DFT results

r2SCAN+rVV10 gives the band of the antisymmetric C-H stretch of CH3 bonded to N (the lower in wavenumber of 2 such; 9 modes per cell) at the reacting site after the step Ge-H* + Hf(NMe2)4 → Ge-Hf(NMe2)3* + HNMe2 on H-passivated Ge(111) surface with one H bonded to each top-layer Ge (1.2 nm² supercell) (remark: the product may have lower forms) a harmonic wave number of the lowest-energy mode in the band of 2992 cm-1 and a harmonic frequency ω of the band's highest-frequency mode of 3013 cm-1.
PBEsol on r2SCAN geometries predicts that an extra W atom in amorphous SiO2 of ordinary density, built by bond switching (charge 0, mean over cells) (remark: not checked against measurements; the glass is a bond-switching model; a lower path may be missing; an electronic state is unsure) has a barrier to diffuse 10 Å from its lowest-energy site of 3.36 eV.
HSE06 ΔSCF on r2SCAN geometries gives La on Hf's site next to a vacancy of O in monoclinic HfO2 [P21/c] (charge -1, on the O site with 3 Hf at 2.04 to 2.14 Å, atom: O with 2 Hf at 1.98 to 2.08 Å and 1 La at 2.24 Å, 2.2 Å from the defect) (remark: such values missed their lab check) an O 1s binding energy shift with respect to the corresponding site in the pristine bulk of -0.63 eV and an O 1s XPS chemical shift vs. the mean of all oxygen sites in the defect-free crystal of -0.89 eV.
BEEF-vdW on rev-vdW-DF2 geometries gives an ordered monolayer of the thiol C6H6S (R-SH → RS* + H*, R = phenyl, H* on a surface anion) on bare rutile TiO2(110) (3.49 molecules per nm², 2 per cell) (remark: this kind of calculation missed its lab check; sensitive to the slab's thickness; such changes were mostly too negative; protons moved, so the layer isn't quite the equation's product) a vacuum level shift ΔE_vac on coating, excluding band bending of -0.98 eV.